Relaxed structures from a DFT study of interstitial Ti at the perfect screw dislocation in Ge (Fd-3m)

They can include metastable forms and reference structures, such as a clean host or a free molecule. Learned potentials proposed many of the starting structures, and made any amorphous part.

The defect in the dipole's cell (Ge576Ti, charge -2, net moment 2 μB), relaxed in r2SCAN:
577
Lattice="21.2816 -19.7002 2.0054 20.7081 19.7002 -2.014 0 0 16.0607" pbc="T T T"
Ge 30.167 10.268 -0.949
Ge 13.861 9.39 -0.812
Ge 13.863 6.925 -0.71
Ge 27.824 7.057 -0.719
Ge 27.829 9.501 -0.733
Ge 16.188 10.206 -0.644
Ge 23.176 10.286 -0.56
Ge 16.186 12.661 -0.647
Ge 25.486 13.588 -0.598
Ge 18.554 6.148 -0.51
Ge 25.519 6.198 -0.527
Ge 20.872 6.986 -0.48
Ge 20.855 9.447 -0.537
Ge 23.162 12.748 -0.518
Ge 18.497 13.513 -0.509
Ge 25.533 3.738 -0.373
Ge 18.475 15.973 -0.376
Ge 23.226 2.894 -0.293
Ge 18.59 3.687 -0.348
Ge 20.783 16.821 -0.326
Ge 14.192 -0.474 0.047
Ge 27.84 -0.391 0.044
Ge 16.452 0.38 -0.04
Ge 23.258 0.436 -0.045
Ge 33.984 0.368 0.038
Ge 40.842 0.412 0.003
Ge 20.725 19.275 -0.047
Ge 5.838 0.465 0.093
Ge 25.739 -3.667 0.385
Ge 14.115 -2.938 0.376
Ge 5.717 2.914 0.38
Ge 28.054 -2.826 0.513
Ge 29.996 0.62 0.496
Ge 36.081 3.643 0.451
Ge 8.049 3.664 0.625
Ge 11.836 -3.875 0.676
Ge 33.763 2.797 0.654
Ge 8.046 6.142 0.719
Ge 30.465 -6.972 0.815
Ge 11.825 -6.294 0.767
Ge 31.345 6.991 0.97
Ge 10.358 9.409 0.967
Ge 31.354 9.445 1.01
Ge 9.469 -6.976 1.117
Ge 32.804 -6.216 1.119
Ge 32.826 -3.765 1.134
Ge 10.36 6.945 1.064
Ge 12.701 10.166 1.173
Ge 28.989 6.292 1.271
Ge 26.672 10.304 1.321
Ge 12.754 2.8 1.393
Ge 28.984 3.873 1.361
Ge 15.05 6.112 1.355
Ge 17.356 9.411 1.401
Ge 24.347 9.475 1.439
Ge 26.668 12.768 1.368
Ge 15.029 13.426 1.359
Ge 35.138 -2.945 1.486
Ge 7.062 -2.783 1.452
Ge 15.072 3.649 1.529
Ge 22.041 6.172 1.546
Ge 17.37 6.95 1.469
Ge 24.358 7.014 1.487
Ge 19.676 10.247 1.468
Ge 19.66 12.707 1.504
Ge 21.977 13.546 1.514
Ge 4.744 -3.644 1.568
Ge 26.71 2.92 1.64
Ge 10.755 -0.568 1.679
Ge 19.761 2.864 1.704
Ge 22.068 3.712 1.697
Ge 21.94 16.004 1.661
Ge 35.166 -0.506 1.914
Ge 17.534 -0.451 2.038
Ge 24.366 -0.399 2.014
Ge 2.297 0.433 1.999
Ge 12.974 0.372 1.962
Ge 19.83 0.408 1.99
Ge 37.427 0.377 2.018
Ge 26.624 0.451 1.961
Ge 6.969 -0.348 2.128
Ge 20.054 -16.834 2.293
Ge 22.356 -15.985 2.31
Ge 22.231 -3.702 2.293
Ge 17.592 -2.909 2.275
Ge 24.534 -2.849 2.329
Ge 22.327 -13.527 2.444
Ge 19.953 -7.002 2.439
Ge 22.265 -6.159 2.438
Ge 15.286 -3.755 2.387
Ge 37.279 2.824 2.391
Ge 4.544 3.732 2.394
Ge 17.664 -12.761 2.504
Ge 24.64 -12.69 2.511
Ge 17.651 -10.301 2.547
Ge 24.634 -10.23 2.536
Ge 19.967 -9.461 2.489
Ge 15.299 -6.211 2.535
Ge 15.343 -13.594 2.618
Ge 26.949 -6.933 2.589
Ge 29.29 -3.663 2.614
Ge 10.624 -2.894 2.622
Ge 26.949 -9.389 2.663
Ge 12.984 -9.494 2.771
Ge 12.987 -7.045 2.763
Ge 29.283 -6.135 2.757
Ge 9.201 3.001 2.759
Ge 32.563 3.645 2.796
Ge 32.548 6.111 2.89
Ge 30.012 0.659 2.996
Ge 33.992 -7.094 3.135
Ge 31.641 -2.964 3.103
Ge 9.1 0.592 3.052
Ge 11.549 6.11 3.147
Ge 30.184 10.248 3.084
Ge 8.299 -6.132 3.197
Ge 13.873 9.371 3.237
Ge 8.315 -3.656 3.304
Ge 30.197 3.053 3.306
Ge 11.553 3.641 3.304
Ge 13.878 6.916 3.328
Ge 27.849 7.029 3.34
Ge 27.842 9.485 3.308
Ge 16.188 10.214 3.397
Ge 16.177 12.673 3.416
Ge 25.478 13.579 3.414
Ge 36.32 -3.837 3.451
Ge 18.543 6.138 3.512
Ge 25.53 6.197 3.494
Ge 20.862 6.979 3.538
Ge 20.849 9.439 3.483
Ge 23.168 10.279 3.458
Ge 23.158 12.739 3.499
Ge 18.492 13.516 3.523
Ge 3.538 -2.842 3.639
Ge 16.261 2.826 3.609
Ge 25.553 3.738 3.642
Ge 38.599 -2.924 3.664
Ge 23.243 2.893 3.73
Ge 18.575 3.676 3.669
Ge 18.456 15.975 3.674
Ge 20.765 16.824 3.708
Ge 31.809 -0.642 3.923
Ge 27.94 -0.34 3.935
Ge 34.019 0.363 3.906
Ge 38.58 -0.467 3.986
Ge 3.373 -0.398 4.002
Ge 21 -0.421 4.026
Ge 16.308 0.377 3.991
Ge 23.281 0.438 4.008
Ge 40.866 0.39 4.019
Ge 20.685 19.275 4.03
Ge 13.99 -0.489 4.102
Ge 5.633 0.452 4.08
Ge 23.522 -16.814 4.291
Ge 18.879 -16.029 4.344
Ge 18.759 -3.734 4.299
Ge 21.062 -2.878 4.269
Ge 18.786 -6.193 4.441
Ge 25.742 -3.65 4.389
Ge 14.112 -2.939 4.393
Ge 5.712 2.915 4.397
Ge 18.84 -13.57 4.487
Ge 25.806 -13.513 4.521
Ge 21.154 -12.725 4.464
Ge 21.141 -10.265 4.498
Ge 23.458 -9.424 4.529
Ge 16.473 -7.033 4.529
Ge 23.448 -6.962 4.469
Ge 28.06 -2.796 4.489
Ge 36.085 3.617 4.472
Ge 16.48 -9.493 4.572
Ge 25.766 -6.119 4.551
Ge 14.169 -12.789 4.677
Ge 28.126 -12.699 4.682
Ge 14.165 -10.335 4.727
Ge 28.123 -10.244 4.686
Ge 11.779 -3.689 4.654
Ge 33.784 2.743 4.679
Ge 7.991 3.853 4.68
Ge 30.452 -7.008 4.827
Ge 11.78 -6.169 4.771
Ge 7.999 6.272 4.751
Ge 30.451 -9.464 4.92
Ge 31.393 6.886 5.004
Ge 10.357 9.423 4.986
Ge 31.373 9.373 5.029
Ge 9.469 -6.979 5.148
Ge 32.812 -6.331 5.105
Ge 32.818 -3.918 5.088
Ge 10.353 6.965 5.075
Ge 12.696 10.184 5.204
Ge 29.045 6.161 5.303
Ge 26.661 10.309 5.334
Ge 35.132 -3.079 5.428
Ge 7.069 -2.815 5.434
Ge 12.764 2.761 5.445
Ge 29.081 3.696 5.436
Ge 15.048 6.097 5.392
Ge 17.357 9.408 5.43
Ge 26.655 12.767 5.386
Ge 14.996 13.493 5.408
Ge 17.368 6.944 5.496
Ge 24.354 7.008 5.501
Ge 24.343 9.469 5.454
Ge 19.679 10.246 5.489
Ge 19.667 12.707 5.525
Ge 21.985 13.551 5.531
Ge 4.75 -3.66 5.576
Ge 15.079 3.629 5.563
Ge 22.037 6.17 5.559
Ge 35.219 -0.659 5.717
Ge 9.07 0.55 5.695
Ge 19.756 2.86 5.716
Ge 26.745 2.914 5.653
Ge 22.064 3.71 5.707
Ge 21.953 16.012 5.675
Ge 17.541 -0.456 6.004
Ge 6.855 -0.389 5.995
Ge 24.504 -0.389 6.021
Ge 37.414 0.331 6.041
Ge 19.827 0.403 5.981
Ge 26.821 0.464 5.962
Ge 12.852 0.327 6.13
Ge 2.28 0.428 6.08
Ge 20.043 -16.856 6.317
Ge 22.348 -16.005 6.325
Ge 22.241 -3.695 6.305
Ge 17.587 -2.913 6.283
Ge 24.55 -2.843 6.342
Ge 15.282 -3.764 6.407
Ge 31.564 -0.727 6.371
Ge 37.247 2.784 6.427
Ge 4.539 3.731 6.406
Ge 22.322 -13.546 6.46
Ge 17.656 -12.77 6.523
Ge 24.636 -12.706 6.527
Ge 19.965 -9.463 6.508
Ge 19.956 -7.003 6.457
Ge 15.299 -6.223 6.542
Ge 22.27 -6.156 6.454
Ge 15.34 -13.617 6.642
Ge 17.648 -10.308 6.564
Ge 24.623 -10.25 6.551
Ge 26.928 -6.982 6.594
Ge 29.227 -3.72 6.591
Ge 9.203 2.876 6.628
Ge 26.945 -9.442 6.671
Ge 12.977 -7.044 6.726
Ge 12.981 -9.506 6.755
Ge 29.246 -6.177 6.762
Ge 10.624 -3.022 6.786
Ge 32.575 5.977 6.95
Ge 31.58 -3.091 6.984
Ge 32.649 3.44 6.96
Ge 10.725 -0.612 7.068
Ge 30.177 10.244 7.069
Ge 33.978 -7.075 7.174
Ge 8.276 -6.127 7.214
Ge 11.528 6.117 7.157
Ge 8.274 -3.657 7.346
Ge 11.513 3.642 7.289
Ge 13.863 6.925 7.346
Ge 27.849 7.016 7.313
Ge 13.861 9.389 7.263
Ge 27.842 9.47 7.296
Ge 30.264 2.807 7.414
Ge 16.179 10.23 7.414
Ge 16.168 12.695 7.43
Ge 25.486 13.591 7.437
Ge 36.227 -3.75 7.535
Ge 33.655 -0.257 7.506
Ge 18.555 6.143 7.531
Ge 25.532 6.186 7.5
Ge 20.857 9.444 7.5
Ge 23.176 10.285 7.474
Ge 23.165 12.747 7.517
Ge 18.49 13.523 7.533
Ge 3.56 -2.84 7.646
Ge 16.285 2.826 7.637
Ge 25.555 3.726 7.648
Ge 20.871 6.984 7.555
Ge 38.541 -2.902 7.697
Ge 23.244 2.886 7.732
Ge 18.589 3.684 7.688
Ge 18.455 15.982 7.67
Ge 20.766 16.826 7.712
Ge 3.519 -0.393 8.026
Ge 20.996 -0.424 8.024
Ge 27.925 -0.409 8.048
Ge 16.449 0.379 7.997
Ge 23.304 0.428 7.988
Ge 30.213 0.393 8.019
Ge 20.693 19.282 7.987
Ge 14.191 -0.475 8.08
Ge 38.434 -0.454 8.101
Ge 40.746 0.386 8.06
Ge 5.837 0.472 8.129
Ge 23.513 -16.813 8.318
Ge 18.759 -3.731 8.311
Ge 21.067 -2.881 8.282
Ge 18.85 -16.053 8.366
Ge 25.728 -3.681 8.396
Ge 14.114 -2.94 8.408
Ge 5.717 2.921 8.411
Ge 18.827 -13.589 8.503
Ge 25.807 -13.511 8.546
Ge 21.142 -12.738 8.476
Ge 21.136 -10.278 8.512
Ge 23.451 -9.434 8.543
Ge 16.464 -7.041 8.546
Ge 23.442 -6.975 8.485
Ge 18.779 -6.192 8.455
Ge 28.038 -2.849 8.506
Ge 36.045 3.583 8.519
Ge 16.471 -9.503 8.59
Ge 25.758 -6.141 8.559
Ge 14.155 -12.802 8.699
Ge 14.145 -10.328 8.739
Ge 28.118 -10.224 8.732
Ge 11.835 -3.878 8.706
Ge 8.05 3.674 8.657
Ge 28.119 -12.674 8.75
Ge 30.443 -6.982 8.84
Ge 11.825 -6.298 8.796
Ge 8.049 6.155 8.752
Ge 30.45 -9.442 8.939
Ge 33.807 2.496 8.939
Ge 31.369 6.942 8.976
Ge 10.359 9.441 9
Ge 31.359 9.409 9.019
Ge 9.472 -6.994 9.138
Ge 32.777 -6.221 9.101
Ge 32.797 -3.784 9.063
Ge 10.362 6.97 9.098
Ge 12.686 10.251 9.217
Ge 29.026 6.204 9.286
Ge 26.679 10.291 9.342
Ge 34.982 -2.627 9.358
Ge 12.755 2.801 9.426
Ge 29.03 3.761 9.373
Ge 15.051 6.114 9.4
Ge 17.357 9.416 9.437
Ge 26.674 12.758 9.392
Ge 14.978 13.611 9.376
Ge 7.063 -2.775 9.481
Ge 17.37 6.954 9.505
Ge 24.365 7.006 9.511
Ge 24.353 9.467 9.465
Ge 19.678 10.251 9.501
Ge 19.662 12.71 9.533
Ge 21.979 13.549 9.544
Ge 4.747 -3.641 9.601
Ge 15.073 3.651 9.568
Ge 22.047 6.166 9.573
Ge 10.756 -0.568 9.71
Ge 19.769 2.855 9.731
Ge 26.73 2.904 9.66
Ge 22.077 3.705 9.72
Ge 21.944 16.007 9.684
Ti 34.402 -0.006 9.807
Ge 24.453 -0.401 10.041
Ge 31.7 -0.274 10.022
Ge 2.274 0.438 10.028
Ge 12.973 0.372 9.994
Ge 19.844 0.4 10.016
Ge 26.74 0.445 9.988
Ge 17.543 -0.456 10.065
Ge 37.052 0.328 10.102
Ge 6.977 -0.341 10.155
Ge 20.03 -16.854 10.339
Ge 22.336 -15.996 10.34
Ge 22.244 -3.7 10.324
Ge 17.595 -2.914 10.305
Ge 15.287 -3.76 10.415
Ge 24.556 -2.855 10.358
Ge 4.545 3.743 10.423
Ge 22.316 -13.536 10.475
Ge 17.648 -12.78 10.54
Ge 24.631 -12.693 10.541
Ge 19.963 -9.467 10.52
Ge 19.955 -7.006 10.469
Ge 22.269 -6.16 10.469
Ge 37.281 2.797 10.45
Ge 17.647 -10.316 10.579
Ge 24.631 -10.232 10.566
Ge 26.948 -6.926 10.614
Ge 15.298 -6.218 10.563
Ge 29.274 -3.636 10.596
Ge 15.331 -13.642 10.653
Ge 26.945 -9.383 10.692
Ge 10.625 -2.893 10.652
Ge 12.983 -9.508 10.795
Ge 12.986 -7.055 10.789
Ge 29.275 -6.107 10.779
Ge 9.204 3.008 10.789
Ge 31.565 -2.719 10.851
Ge 32.519 3.704 10.853
Ge 32.523 6.148 10.952
Ge 9.106 0.599 11.081
Ge 30.179 10.255 11.085
Ge 33.96 -6.978 11.169
Ge 8.3 -6.133 11.214
Ge 11.551 6.124 11.174
Ge 8.316 -3.657 11.325
Ge 11.555 3.652 11.333
Ge 27.862 6.998 11.344
Ge 13.862 9.418 11.261
Ge 27.849 9.463 11.321
Ge 36.199 -3.583 11.41
Ge 30.182 3.015 11.376
Ge 13.873 6.949 11.357
Ge 16.177 10.263 11.405
Ge 16.155 12.738 11.398
Ge 25.482 13.578 11.436
Ge 18.55 6.131 11.536
Ge 25.536 6.189 11.517
Ge 20.854 9.437 11.508
Ge 23.174 10.276 11.483
Ge 23.163 12.737 11.523
Ge 18.485 13.538 11.537
Ge 16.267 2.818 11.636
Ge 20.866 6.977 11.563
Ge 38.55 -2.866 11.68
Ge 3.542 -2.837 11.665
Ge 30.127 0.602 11.686
Ge 18.581 3.671 11.693
Ge 25.557 3.729 11.66
Ge 18.453 16 11.661
Ge 20.768 16.834 11.721
Ge 23.248 2.887 11.752
Ge 3.379 -0.392 12.018
Ge 21.022 -0.423 12.046
Ge 27.926 -0.381 12.039
Ge 38.491 -0.404 11.954
Ge 16.31 0.371 12.016
Ge 23.312 0.431 12.021
Ge 40.809 0.416 12.032
Ge 20.698 19.288 12.011
Ge 13.992 -0.492 12.129
Ge 5.638 0.459 12.102
Ge 33.815 0.561 12.248
Ge 23.521 -16.807 12.319
Ge 18.767 -3.734 12.328
Ge 21.072 -2.879 12.299
Ge 18.861 -16.023 12.383
Ge 25.752 -3.657 12.43
Ge 14.113 -2.941 12.421
Ge 5.717 2.923 12.423
Ge 18.839 -13.565 12.521
Ge 21.151 -12.72 12.494
Ge 21.144 -10.26 12.529
Ge 23.452 -6.959 12.502
Ge 18.79 -6.191 12.47
Ge 28.077 -2.823 12.528
Ge 36.095 3.7 12.496
Ge 25.813 -13.498 12.55
Ge 16.478 -9.489 12.601
Ge 23.46 -9.42 12.56
Ge 16.476 -7.031 12.558
Ge 25.771 -6.119 12.584
Ge 14.158 -12.788 12.708
Ge 28.134 -12.673 12.713
Ge 28.138 -10.211 12.715
Ge 11.779 -3.692 12.681
Ge 7.995 3.864 12.708
Ge 14.164 -10.335 12.754
Ge 30.468 -6.93 12.847
Ge 11.78 -6.172 12.795
Ge 33.754 2.956 12.795
Ge 8.006 6.286 12.778
Ge 30.466 -9.403 12.95
Ge 32.762 -3.547 13.032
Ge 31.347 6.985 13.016
Ge 10.364 9.451 13.005
Ge 32.776 -6.058 13.093
Ge 10.359 6.986 13.1
Ge 31.35 9.439 13.053
Ge 9.466 -6.977 13.162
Ge 12.682 10.275 13.21
Ge 29.024 6.189 13.348
Ge 26.663 10.307 13.348
Ge 31.715 0.439 13.439
Ge 15.051 6.097 13.405
Ge 17.358 9.413 13.427
Ge 26.657 12.766 13.407
Ge 15.003 13.529 13.41
Ge 7.074 -2.818 13.46
Ge 35.101 -2.806 13.496
Ge 12.766 2.761 13.47
Ge 29.024 3.726 13.462
Ge 17.37 6.948 13.507
Ge 24.356 7.007 13.523
Ge 24.346 9.468 13.48
Ge 19.68 10.25 13.508
Ge 19.665 12.713 13.535
Ge 4.754 -3.661 13.599
Ge 15.083 3.628 13.584
Ge 22.04 6.169 13.584
Ge 21.987 13.552 13.551
Ge 9.071 0.551 13.72
Ge 19.759 2.86 13.741
Ge 26.711 2.923 13.694
Ge 22.067 3.71 13.73
Ge 21.956 16.013 13.689
Ge 17.543 -0.458 14.025
Ge 6.856 -0.39 14.017
Ge 35.152 -0.373 14.023
Ge 19.828 0.403 13.996
Ge 26.778 0.469 14.01
Ge 24.478 -0.389 14.069
Ge 2.291 0.437 14.088
Ge 37.433 0.415 14.064
Ge 12.853 0.326 14.156
Ge 20.056 -16.831 14.34
Ge 22.249 -3.689 14.341
Ge 17.588 -2.912 14.309
Ge 22.36 -15.991 14.355
Ge 15.284 -3.761 14.434
Ge 24.56 -2.841 14.38
Ge 37.282 2.855 14.431
Ge 4.549 3.737 14.436
Ge 22.333 -13.531 14.487
Ge 19.976 -9.444 14.538
Ge 19.963 -6.988 14.489
Ge 22.277 -6.147 14.487
Ge 17.673 -12.73 14.553
Ge 24.647 -12.689 14.557
Ge 17.661 -10.278 14.594
Ge 24.638 -10.231 14.581
Ge 26.954 -6.946 14.633
Ge 15.301 -6.217 14.57
Ge 15.36 -13.556 14.677
Ge 26.963 -9.412 14.704
Ge 29.266 -3.651 14.661
Ge 9.203 2.877 14.653
Ge 12.977 -9.493 14.781
Ge 12.979 -7.035 14.755
Ge 29.28 -6.123 14.802
Ge 10.625 -3.023 14.815
Ge 32.498 3.689 14.878
Ge 32.518 6.15 14.97
Ge 31.627 -2.983 15.123
Ge 10.725 -0.612 15.095
Ge 33.953 -6.949 15.159
Ge 8.279 -6.13 15.239
Ge 11.529 6.115 15.176
Ge 11.514 3.641 15.313
Ge 8.274 -3.661 15.373
Ge 36.267 -3.709 15.499
Ge 30.194 2.891 15.471
Ge 31.805 -0.606 15.587
Ge 38.583 -2.891 15.703
Ge 3.564 -2.842 15.669
Ge 16.286 2.825 15.66
Ge 3.519 -0.394 16.043
Ge 38.568 -0.44 16.024
Ge 20.966 -0.421 16.051
Ge 23.525 -16.805 16.344
Ge 18.756 -3.725 16.342
Ge 21.061 -2.877 16.311
Ge 18.881 -16.009 16.387
Ge 18.849 -13.554 16.529
Ge 21.161 -12.716 16.505
Ge 21.148 -10.259 16.541
Ge 23.45 -6.963 16.517
Ge 18.78 -6.185 16.485
Ge 25.815 -13.504 16.574
Ge 16.475 -9.484 16.619
Ge 23.463 -9.421 16.574
Ge 16.466 -7.027 16.576
Ge 25.768 -6.128 16.598
Ge 14.151 -12.761 16.727
Ge 28.127 -12.668 16.78
Ge 14.147 -10.297 16.771
Ge 28.128 -10.215 16.763
Ge 30.463 -9.437 16.971
